Formula  Symmetry  Case  Functional  Remark  Result
β-Si3N4(0001) (NH2: 6.0 nm⁻², NH: 6.0 nm⁻²)  -  band of the Si-N stretch of NH2 bonded to Si (mixed with the motion of the slab's own bonds; rock of NH2 bonded to Si; 7 modes per cell) at the reacting site after the step N-MoF5* + N2H4 → N-MoF4(NHNH2)* + HF (earlier: MoF6 binds at N-H and loses F as HF; one surface proton had also moved), computational cell 1.5 nm² in area  PBEsol  the product may have lower forms  average length of the stretching bonds 1.718 Å
zinc-blende GaSb  -  Si_Sb-H_i, charge 0, C3v symmetry, atom: the defect's Si, with 1 H and 3 Ga as neighbours  r2SCAN  -  highest local vibrational mode (LVM) frequency with only this atom allowed to move 366 cm⁻¹; single-atom vibrational frequency along the axis of intermediate stiffness with all other atoms frozen 335 cm⁻¹; single-atom vibrational frequency in the softest direction with all other atoms frozen 335 cm⁻¹
a-InGaZnO (In:Ga:Zn = 2:3:1)  -  Ga atom (bonded to 6 O; 3.29 Å from the defect) at an O vacancy (charge +2; the missing O was bonded to 2 In and 2 Zn; nearest metals In at 1.8 Å, Zn at 2.0 Å, Zn at 2.3 Å, In at 3.0 Å and Ga at 3.3 Å)  r2SCAN  such values missed their lab check; a learned potential made the glass  ⁷¹Ga quadrupole coupling constant (C_Q) -7.7 MHz; η (EFG) 0.69
elementary step cyclo[C(CH2CH3)(SiI3)CHCHCHCH]* → cyclo[C(CH2CH3)(SiI2)CHCHCHCH]* + I* on the Co/Si-terminated CoSi2(110) surface  -  -  RPBE//rev-vdW-DF2  not checked against measurements  ΔrE for separately adsorbed species -0.89 eV
H2O* → OH* + H* on Ru/Si-terminated CsCl-type RuSi(110) with 13.4 O/nm² preadsorbed  -  slab area 0.97 × 10⁻¹⁴ cm² per cell  r2SCAN+rVV10//rev-vdW-DF2  the same calculation in rev-vdW-DF2 missed its lab check on clean surfaces' barriers; the layer has a lower arrangement that the search missed; the surface itself rearranges; the layer rearranges into a higher form than its reference, and a lower one may exist; may include a further rebuilding of the surface; any barrier to entering the layer is left out  saddle-point energy with respect to the gaseous reactant 0.01 eV
the reaction Ru(dmpd)2* → Ru(dmpd)* + dmpd* on Ru(10-15) precovered with 5.9 CO per nm²  -  1.69 nm² cell, dmpd: 2,4-dimethylpentadienyl  r2SCAN+rVV10//rev-vdW-DF2  the same calculation in rev-vdW-DF2 missed its lab check on clean surfaces' barriers; a lower path may have been missed; DFT didn't follow the whole path  forward barrier Ea,fwd, referenced to the adsorbed reactant 0.07 eV
anatase-phase TiO2 with 1 Er substituted for Ti and 1 H inserted interstitially in a cell of 16 formula units  -  most stable configuration found, fully relaxed, Pm symmetry, ideal anatase axes, a ≤ b  PBEsol  not checked against measurements; includes local shifts around the defects  average polar displacement of Ti along a 0.000 Å; average polar shift of Ti in the b direction 0.004 Å; average polar shift of Ti in the c direction 0.003 Å; ionic polarization calculated from formal charges 0.6 μC cm⁻²
m-HfO2  -  La_Hf-S_O, charge -1, on the O site with 3 Hf at 2.04 to 2.14 Å, atom: O with 2 Hf at 1.97 to 2.09 Å and 1 La at 2.25 Å, 2.2 Å from the defect  PBEsol ΔSCF on r2SCAN geometries  such values missed their lab check  oxygen 1s core-electron binding energy minus its value at the same site in the defect-free lattice -0.52 eV; O 1s core-level binding energy shift relative to the average over O sites in the perfect crystal -0.76 eV
Mo-segregated Ru(0001)/TaN(0001) coincidence interface, with TaN in the WC prototype and N-terminated  -  most open Ru site, solute density 1/1.01 nm⁻², coincidence cell 16:13, twist 13.9°, ε(TaN) = 2.2%, 2.2%  r2SCAN  not checked against measurements; an idealized interface, with no sites tried inside the TaN  ΔE_seg (bulk Ru substitutional reference, negative = exothermic segregation) -0.26 eV
amorphous In-Zn oxide (In:Zn = 1:2)  -  O atom (bonded to 1 In and 3 Zn; 3.76 Å from the defect) at interstitial H (charge -1; as a hydroxyl; nearest metals Zn at 2.3 Å, In at 2.4 Å, Zn at 2.5 Å, Zn at 2.6 Å and In at 3.1 Å)  r2SCAN  such values missed their lab check; a learned potential made the glass; it may ionize in a larger cell; metals trap two of the electrons, and in HSE06 such forms are almost never as stable as charge +1; includes a lasting rearrangement of the glass  oxygen-17 quadrupolar coupling C_Q -2.51 MHz; η (EFG) 0.58
beta-Ga2O3  -  As_Ga, 6-fold O-coordinated Ga site, mean distance 2.00 Å, total magnetic moment 1 μB for q = +1 and 0 μB for q = 0, metastable configuration for q = +1  HISS  one charge is never the lowest (negative U); such barriers missed their lab check, and real ones can be far lower  ΔEb for electron capture, q = +1 (classical, from potential energy curves along the configuration coordinate) 0.11 eV; electron capture barrier from Marcus theory (initial charge state +1) 0.09 eV
reaction HI* + F* → HF* + I* on Ir(111) precovered with 13.6 F per nm²  -  slab area 1.03 × 10⁻¹⁴ cm² per cell  harmonic transition-state theory on RPBE//rev-vdW-DF2  an adsorbed state may be short-lived; the path may rise further; only an estimate, as no saddle converged; may be too fast, as any rise to the separated fragments isn't counted  log10 k_fwd (s⁻¹ per site, unit coverages) at 200 °C 12.6; log10 k_fwd (s⁻¹ per site, unit coverages) at 300 °C 12.6; log10 k_fwd (s⁻¹ per site, unit coverages) at 400 °C 12.6
Ni3Si  Pm-3m  Ge migration by the vacancy mechanism, starting from Ge on Ni's site and a vacancy of Ni, whose lowest pair has Ge moved to Si's site, rich limits set by the pure elements or spontaneous vacancies, ignoring other compounds  RPBE on r2SCAN geometries  the same calculation in r2SCAN missed its lab check; an upper bound; diffusion in real samples may be far faster  Ea for diffusion, equilibrium cv, Ni-rich 2.05 eV; Ea for diffusion, equilibrium cv, Si-rich 1.49 eV
bare Mo(110)  -  intact adsorbed W(NtBu)2(NMe2)2, coverage 0.65 per nm²  r2SCAN on r2SCAN+rVV10 geometries  partly dissociated, with a bond stretched by over 18%; at best metastable, as a reacted form is lower  work function (WF) of the surface with the adsorbed species 3.27 eV
Si(100)-(2×1), with one NH2 and one H on each dimer, and every NH2 on the same side of the row  -  C atom (bonded to 3 H and Ga; one of 3 alike) of intact adsorbed GaMe3, coverage 0.85 per nm²  r2SCAN+rVV10  -  shortest C–H bond 1.09 Å; C-H bond length (max) 1.10 Å; interatomic distance between bonded C and Ga atoms 1.99 Å; height relative to the topmost heavy atom of the surface before adsorption 1.5 Å
amorphous gallium-zinc oxide (1:1 Ga:Zn)  -  H atom (neighbours Ga at 1.56 Å (which has 3 O), Zn at 2.09 Å (4 O); nearest O at 2.52 and 2.67 Å) at interstitial H (charge -1; as H on metal; nearest metals Ga at 1.6 Å, Zn at 2.1 Å, Ga at 2.9 Å, Zn at 3.0 Å and Zn at 3.3 Å)  HSE06 on r2SCAN geometries  such values missed their lab check, which had only other elements; a learned potential made the glass; usually not the lowest form at this charge  nuclear quadrupole coupling constant C_Q of ²H 0.083 MHz; η (EFG) 0.06
4H-SiC  -  Al_C, at a cubic (k) C lattice site, total spin moment 2 μB in the +3 charge state and 1 μB in the +2 charge state  HSE06  the spin is unsure; the same atoms are lower as another defect; from an extrapolated curve; such barriers missed their lab check, and real ones can be far lower  ΔEb for electron capture, q = +3 (classical, from potential energy curves along the configuration coordinate) 2.11 eV
pristine Al(111)  -  ordered monolayer of the thiol C10H5F17S (R-SH → RS* + ½ H2, R = 1H,1H,2H,2H-perfluorodecyl), 3.63 × 10¹⁴ molecules/cm², 1 per cell  optB88-vdW on rev-vdW-DF2 geometries  this kind of calculation missed its lab check; such changes were mostly too negative; noisy by about 0.05 eV; a thicker slab binds a little more weakly  work function shift ΔΦ on coating 0.54 eV
amorphous Ga-Zn oxide (Ga:Zn = 2:1)  -  O atom (bonded to 3 Ga; 2.64 Å from the defect) (the higher in coupling of 2 such) at an O vacancy holding one H (charge +1; as H on metal; the missing O was bonded to 2 Ga and 1 Zn; nearest metals Zn at 1.7 Å, Ga at 1.8 Å, Ga at 3.1 Å, Ga at 3.3 Å and Ga at 3.3 Å)  r2SCAN  such values missed their lab check; a learned potential made the glass  oxygen-17 quadrupolar coupling C_Q 5.36 MHz; η (EFG) 0.35
wurtzite AlN  P63mc  Al on N's site, net spin 0 μB at charge +4 and 1 μB at charge +3  HISS  the same atoms are lower as another defect; one charge is never the lowest (negative U); an unsure charge correction; one vibration describes it poorly; such barriers missed their lab check, and real ones can be far lower  electron capture barrier from Marcus theory (initial charge state +4) 0.79 eV; hole capture barrier Eb (classical, CCD, initial charge state q = +3) 1.27 eV; hole capture barrier from Marcus theory (initial charge state +3) 0.48 eV
Ta adatom on V(110)  -  -  PBEsol  -  d_min(adatom–V) at the lowest-energy adsorption site 2.36 Å; adatom height at the lowest-energy site, relative to the outermost atom of the clean surface 1.70 Å; QTAIM (Bader) charge at the minimum-energy site -0.22 e; abs(ms) of the adatom from Hirshfeld partitioning, lowest-energy adsorption site 0.00 μB
amorphous In-Ga-Zn oxide (In:Ga:Zn = 2:1:3)  -  Zn atom (bonded to 4 O at 1.90 to 2.02 Å) (the lower in coupling of 2 such), defect-free, quenched sample 3  r2SCAN  such values missed their lab check; a learned potential made the glass  nuclear quadrupole coupling constant C_Q of ⁶⁷Zn -19.4 MHz; η (EFG) 0.81
MFM capacitor at V = 0 (film: Pca21 Hf0.5Zr0.5O2 (001), both electrodes: TiN (111) with Ti termination)  -  8 cation planes thick, ordered alloy, rock-salt TiN strained to fit the film, abrupt single-domain model, polarization counted from cubic fluorite, polarized from bottom to top, with one O vacancy in the outermost layer at the bottom interface, one per 79 Å², neutral cell  r2SCAN+rVV10  not checked against measurements; the film became distorted at an interface  electrons transferred from defect to bottom-electrode atoms (Bader) 0.88
zircon-type ZrSiO4  -  Be_Si, under the most favourable growth conditions for the dopant, Δμ_Be = -4.85 eV and Δμ_Si = -7.11 eV relative to the elemental phases  r2SCAN with HSE06 band edges  not checked against measurements  E_f(q = +1, EF = E_VBM) 3.24 eV; E_f(q = 0, EF = E_VBM) 4.15 eV; E_f(q = -2, EF = E_VBM) 6.98 eV; defect formation enthalpy with the Fermi energy at midgap 0.53 eV
Mo atom dissolved interstitially in amorphous GeS2  -  charge state 0, averaged over the lowest-energy site in each cell  r2SCAN  this method missed its lab check; a learned potential made the glass; the guest binds to a flaw of the glass in some cells  shortest Mo–X distance (X = any atom) 2.11 Å
amorphous In-Ga-Zn oxide (In:Ga:Zn = 1:2:1)  -  nearest metal to an H on metal at an O vacancy holding one H (charge -1; with two electrons trapped on metals)  LAK ΔSCF on r2SCAN geometries  not checked against measurements; a learned potential made the glass; without the cell's charged background, about 0.2 eV higher per unit of positive charge; some sites may ionize in a larger cell; some sites aren't minima in HSE06; some sites include a lasting rearrangement of the glass; most sites are probably less stable than at charge +1  mean Ga 2p core-level binding-energy shift over 15 Ga sites (relative to the Ga mean in the defect-free film) -0.24 eV; lowest Ga 2p chemical shift from the mean gallium binding energy in the defect-free film (15 sites where the atom is gallium) -0.76 eV; Ga 2p BE shift vs. the defect-free film's Ga mean (highest of 15 sites occupied by Ga) 0.27 eV; ΔEB(Ga 2p) averaged over the 9 sites with a first coordination shell of 3 O and 1 H, measured from the mean Ga value in the film without defects -0.17 eV; ΔEB(Ga 2p) averaged over the 6 sites with a first coordination shell of 4 O and 1 H, measured from the mean Ga value in the film without defects -0.35 eV
ZrHfO4  P21  Zn_Hf, alloy with ordered site occupancies  r2SCAN with HSE06 band edges  -  zero-phonon line for electron capture in charge state +2 4.29 eV; relaxation energy for electron capture in charge state +2 2.96 eV; photoluminescence linewidth at 300 K for recombination of a conduction-band electron with the defect in charge state +2 1.15 eV
cubic Y2O3  -  Ge_Y-v_Y, charge-state-specific ground-state geometry  r2SCAN  not checked against measurements  lowest eigenvalue of the elastic dipole tensor in charge state -2, with the Fermi level at the VBM (positive for lattice expansion) -8.0 eV; elastic dipole P_mid (intermediate eigenvalue, positive for outward expansion of the crystal), charge -2, EF = VBM 3.8 eV; P_max(q = -2, EF = E_VBM), largest eigenvalue of the elastic dipole tensor (positive = expansion) 15.9 eV
a-InGaZnO (In:Ga:Zn = 3:1:2)  -  O atom (bonded to 3 In and 1 Zn; 3.99 Å from the defect) at an O vacancy (charge +2; the missing O was bonded to 2 In and 1 Zn; nearest metals Zn at 2.2 Å, In at 2.6 Å, In at 2.6 Å, Zn at 2.9 Å and In at 3.1 Å)  r2SCAN  such values missed their lab check; a learned potential made the glass  oxygen-17 quadrupolar coupling C_Q -2.00 MHz; η (EFG) 0.60
metal-insulator-metal stack (amorphous Al2O3, TaN(001) electrodes, O excess of 4.8 atoms/nm²)  -  O vacancy (2.0 Å into the amorphous Al2O3 from the electrode's outer plane; nearest its centre are Al at 2.0 Å, O at 2.1 Å and Ta at 2.2 Å) in a stack  PBEsol on r2SCAN geometries  atoms' shifts narrowly missed their lab check; one small model of the interface; the stack has a lower, rebuilt form; includes a wider rearrangement of the stack  defect-induced O 1s XPS binding energy shift in the initial-state approximation for the one atom of the higher-valued of 2 types located 3.1 Å from the center of the defect 0.39 eV; initial-state Al 2p BE with the defect minus that without it, for one atom 3.2 Å from the defect center -0.50 eV; initial-state O 1s BE with the defect minus that without it, for one atom 3.2 Å from the defect center -0.34 eV; initial-state O 1s BE with the defect minus that without it, for one atom 3.3 Å from the defect center -0.03 eV; initial-state ΔBE(Al 2p) due to the defect (avg. of 2 atoms, 3.5 Å from defect center) 0.05 eV
polar orthorhombic (Pca21) HfO2 with Na on 6.25% of the cation sites and compensating vacancies on 4.69% of the O sites  -  stress-free, one quasi-random Hf30Na2O61 cell  r2SCAN  not checked against measurements  Hill-averaged bulk modulus 193 GPa; polycrystalline shear modulus in the Hill approximation 86 GPa
reaction HI* → H* + I* on Al/Ir-terminated IrAl(110) precovered with 4.9 I per nm²  -  slab area 1.02 × 10⁻¹⁴ cm² per cell  RPBE//rev-vdW-DF2  -  reverse activation energy relative to the separately adsorbed products 1.09 eV